[CCSD(T)//ωB97X-D3(BJ)] electron-induced heterolytic cleavage MoOI2 → MoI2⁺ + O⁻ in the gas phase (remark: not checked against measurements; some of this molecule's thresholds have a large triples correction): reaction threshold energy from thermochemistry at 0 K = 13.39 eV
[B2GP-PLYP-D3(BJ)//ωB97X-D3(BJ)] electron-induced dipolar dissociation of gaseous LaO(OH) into LaO⁺ and OH⁻ (remark: not checked against measurements): reaction threshold energy from thermochemistry at 0 K = 8.23 eV
[ωB97M-V//ωB97X-D3(BJ)] gas-phase dissociative ionization e⁻ + MnMe(CO)4 → Mn(CO)4 + CH3⁺ + 2 e⁻ (remark: not checked against measurements; a ground state's spin is unsure): reaction threshold energy from thermochemistry at 0 K = 12.08 eV
[PBE0-D3(BJ)//ωB97X-D3(BJ)] electron-induced heterolytic cleavage CoCl2Br → CoClBr⁺ + Cl⁻ in the gas phase (remark: not checked against measurements): reaction threshold energy from thermochemistry at 0 K = 8.62 eV
[B2GP-PLYP-D3(BJ)//ωB97X-D3(BJ)] gas-phase dissociative electron attachment e⁻ + Ti(CH2SiMe3)Cl3 → TiCl3⁻ + CH2SiMe3 (remark: not checked against measurements): reaction threshold energy from thermochemistry at 0 K = 0.59 eV
[CCSD(T)//ωB97X-D3(BJ)] the gas-phase dissociative electron attachment e⁻ + Ru(CO)2(N2) → Ru(CO)(N2)⁻ + CO (remark: not checked against measurements): reaction threshold energy from thermochemistry at 0 K = 0.41 eV
[r²SCAN-D4//ωB97X-D3(BJ)] CaI + I⁻ channel of DEA to gaseous CaI2 (remark: not checked against measurements): reaction threshold energy from thermochemistry at 0 K = 0.72 eV
[PBE0-D3(BJ)//ωB97X-D3(BJ)] the gas-phase ion-pair formation e⁻ + Ru(C6H6)(chd) → Ru(C6H6)⁻ + chd⁺ + e⁻, chd: 1,3-cyclohexadiene (remark: not checked against measurements): reaction threshold energy from thermochemistry at 0 K = 10.87 eV
[r²SCAN-D4//ωB97X-D3(BJ)] gas-phase dissociative ionization e⁻ + In(OEt) → In⁺ + OEt + 2 e⁻ (remark: not checked against measurements; a structure keeps a stray imaginary mode): reaction threshold energy from thermochemistry at 0 K = 9.17 eV
[ωB97M-V//ωB97X-D3(BJ)] gas-phase DI channel e⁻ + IrClBr2 → 2e⁻ + IrClBr⁺ + Br (remark: not checked against measurements; a ground state's spin is unsure): reaction threshold energy from thermochemistry at 0 K = 11.72 eV
[B2GP-PLYP-D3(BJ)//ωB97X-D3(BJ)] the gas-phase dissociative electron attachment e⁻ + SnCl2(OMe2) → SnCl(OMe2) + Cl⁻ (remark: not checked against measurements): reaction threshold energy from thermochemistry at 0 K = 0.59 eV
[ωB97M-V//ωB97X-D3(BJ)] gas-phase DI channel e⁻ + PO(OH)2 → 2e⁻ + P(OH)2⁺ + O (remark: not checked against measurements): reaction threshold energy from thermochemistry at 0 K = 12.33 eV